[r2SCAN meta-GGA] orthorhombic BaCu5Ga2 (space group Immm): quadrupole coupling size (Ga) = 27.7 MHz, highest NQR line (Ga) = 14.0 MHz
[r2SCAN meta-GGA] orthorhombic KZrSnF7 (space group Pmna): quadrupole coupling size (Zr) = 17.0 MHz, highest NQR line (Zr) = 4.83 MHz, field gradient Vzz (Sn) = -20.1 ×10²¹ V/m², field gradient's asymmetry (Sn) = 0.18
[r2SCAN meta-GGA] Sr3In2Al2 (space group Immm): quadrupole coupling size (Al) = 5.86 MHz, highest NQR line (Al) = 1.74 MHz
[r2SCAN meta-GGA] hexagonal SrCuOSe (space group P6_3mc): quadrupole coupling size (Cu) = 9.44 MHz, highest NQR line (Cu) = 4.72 MHz, field gradient Vzz (O) = 7.26 ×10²¹ V/m², field gradient's asymmetry (O) = 0.00, quadrupole coupling size (O) = 4.50 MHz, highest NQR line (O) = 1.35 MHz
[r2SCAN meta-GGA] tetragonal Ni2PdGa3 (space group P4/mmm): quadrupole coupling size (Pd) = 55.6 MHz, highest NQR line (Pd) = 16.7 MHz
[r²SCAN+rVV10] monoclinic KMgZnCl5 (space group C2/c): quadrupole coupling size (Mg) = 7.14 MHz, highest NQR line (Mg) = 2.07 MHz, field gradient Vzz (Zn) = -1.28 ×10²¹ V/m², field gradient's asymmetry (Zn) = 0.84, quadrupole coupling size (Zn) = 3.78 MHz, highest NQR line (Zn) = 1.03 MHz
[r²SCAN+U] trigonal TlCdPuBr6 (space group P-31c): quadrupole coupling size (Br) = 102 MHz, highest NQR line (Br) = 53.1 MHz
[r2SCAN meta-GGA] Ga2Ge2O7 (space group C2/m): quadrupole coupling size (Ge) = 17.4 MHz, highest NQR line (Ge) = 2.85 MHz
[r²SCAN+rVV10] trigonal KLaCdBr6 (space group P-31c): quadrupole coupling size (La) = 9.87 MHz, highest NQR line (La) = 2.11 MHz, field gradient Vzz (Cd) = -0.69 ×10²¹ V/m², field gradient's asymmetry (Cd) = 0.00, field gradient Vzz (Br) = 11.2 ×10²¹ V/m², field gradient's asymmetry (Br) = 0.97
[r2SCAN meta-GGA] Zr6NbZn (space group Fmmm): quadrupole coupling size (Zn) = 1.26 MHz, highest NQR line (Zn) = 0.337 MHz
[r2SCAN meta-GGA] tetragonal BaAg2BS4 (space group I-42m): quadrupole coupling size (S) = 19.8 MHz, highest NQR line (S) = 9.91 MHz
[r2SCAN meta-GGA] monoclinic K3NaHf2S6 (space group C2/m): quadrupole coupling size (Hf) = 51.1 MHz, highest NQR line (Hf) = 10.9 MHz
[r2SCAN meta-GGA] ScCuAl (space group P-62m): quadrupole coupling size (Al) = 3.49 MHz, highest NQR line (Al) = 0.935 MHz
[r²SCAN+rVV10] Na3Sc2SbTe6 (space group C2/m): quadrupole coupling size (Sb) = 40.0 MHz, highest NQR line (Sb) = 12.0 MHz
[r2SCAN meta-GGA] tetragonal Mg2TaPt9 (space group P4/mmm): quadrupole coupling size (Ta) = 241 MHz, highest NQR line (Ta) = 51.6 MHz
[r2SCAN meta-GGA] orthorhombic BaZnTe2O7 (space group Ama2): quadrupole coupling size (Zn) = 16.4 MHz, highest NQR line (Zn) = 4.88 MHz
[r2SCAN meta-GGA] tetragonal LaPdGe3 (space group I4mm): quadrupole coupling size (Pd) = 29.4 MHz, highest NQR line (Pd) = 8.83 MHz
[r2SCAN meta-GGA] trigonal BaCu2Se2 (space group P-3m1): quadrupole coupling size (Cu) = 7.92 MHz, highest NQR line (Cu) = 3.96 MHz, field gradient Vzz (Se) = -3.45 ×10²¹ V/m², field gradient's asymmetry (Se) = 0.00
[r²SCAN+rVV10] La4CoBiSb (space group Cmcm): quadrupole coupling size (Bi) = 50.5 MHz, highest NQR line (Bi) = 8.41 MHz, field gradient Vzz (Sb) = -2.82 ×10²¹ V/m², field gradient's asymmetry (Sb) = 0.11, quadrupole coupling size (Sb) = 37.0 MHz, highest NQR line (Sb) = 11.1 MHz
[r2SCAN meta-GGA] hexagonal Ba3SrNb2O9 (space group P6_3/m): quadrupole coupling size (Nb) = 46.0 MHz, highest NQR line (Nb) = 7.66 MHz
[r2SCAN meta-GGA] La2TcO5 (space group I4/m): quadrupole coupling size (Tc) = 59.9 MHz, highest NQR line (Tc) = 9.99 MHz
[r2SCAN meta-GGA] Ca2MnGaS5 (space group Cmc21): quadrupole coupling size (Ga) = 17.5 MHz, highest NQR line (Ga) = 9.39 MHz
[r2SCAN meta-GGA] rhombohedral Sc2Mg2Zn15 (space group R-3m): quadrupole coupling size (Mg) = 0.627 MHz, highest NQR line (Mg) = 0.188 MHz
[r2SCAN meta-GGA] CaPd2Ag4 (space group I4/mmm): quadrupole coupling size (Pd) = 59.6 MHz, highest NQR line (Pd) = 17.9 MHz, field gradient Vzz (Ag) = 9.82 ×10²¹ V/m², field gradient's asymmetry (Ag) = 0.89
[r2SCAN meta-GGA] orthorhombic Ca2NiFeN2 (space group Pmmm): quadrupole coupling size (Ni) = 10.4 MHz, highest NQR line (Ni) = 5.23 MHz, field gradient Vzz (Fe) = -13.5 ×10²¹ V/m², field gradient's asymmetry (Fe) = 0.11
[r2SCAN meta-GGA] tetragonal SrCa14La (space group P4/mmm): quadrupole coupling size (La) = 3.30 MHz, highest NQR line (La) = 0.699 MHz
[r2SCAN meta-GGA] ScNi4Si2 (space group P42/mnm): quadrupole coupling size (Ni) = 6.62 MHz, highest NQR line (Ni) = 3.48 MHz, field gradient Vzz (Si) = 1.73 ×10²¹ V/m², field gradient's asymmetry (Si) = 0.43
[r2SCAN meta-GGA] Ba2Au4GeSi3 (space group P-4m2): quadrupole coupling size (Ge) = 48.7 MHz, highest NQR line (Ge) = 8.11 MHz
[r2SCAN meta-GGA] rhombohedral potassium metaborate (space group R-3c): quadrupole coupling size (B) = 2.40 MHz, highest NQR line (B) = 1.31 MHz
[r2SCAN meta-GGA] Bi6MoO12 (space group R-3): quadrupole coupling size (Mo) = 0.308 MHz, highest NQR line (Mo) = 0.092 MHz
[r²SCAN+rVV10] triclinic C14H11Cl2NO (space group P-1): quadrupole coupling size (N) = 5.12 MHz, highest NQR line (N) = 4.11 MHz
[r2SCAN meta-GGA] tetragonal ScTi2Rh3 (space group P4/mmm): quadrupole coupling size (Ti) = 0.794 MHz, highest NQR line (Ti) = 0.170 MHz